crystal & functional & remark & thermochemical threshold at 0 K [eV] \\
\hline
the gas-phase dissociative ionization e⁻ + MoMeCl2 → MoCl2 + CH3⁺ + 2 e⁻ & PBE0-D3(BJ)//ωB97X-D3(BJ) & not checked against measurements & 12.45 \\
dissociative attachment of a free electron to CBr2I (gas phase, products CBrI⁻ and Br) & ωB97M-V//ωB97X-D3(BJ) & not checked against measurements & 0.29 \\
dissociative electron attachment to gas-phase TaO(NH2) producing TaO⁻ and NH2 & B2GP-PLYP-D3(BJ)//ωB97X-D3(BJ) & not checked against measurements; spin-contaminated & 3.33 \\
dissociative electron attachment to gas-phase NbF5(PH3) producing NbF5⁻ and PH3 & r2SCAN-D4//ωB97X-D3(BJ) & not checked against measurements & -1.07 \\